Computed values

r²SCAN+rVV10 on r²SCAN geometries run on an extra Ag atom in amorphous Si4O5N2, mean over cells' lowest sites (remark: not checked against measurements; a learned potential made the glass; charge or spin leaves the guest in some cells) finished: (+1/0) CTL above the VBM = 2.25 eV, (0/−1) CTL above the VBM = 2.83 eV